DFT results

With r2SCANh, we obtain for Ag3PS3 (space group R3) a theoretical band-gap energy of 2.5 eV.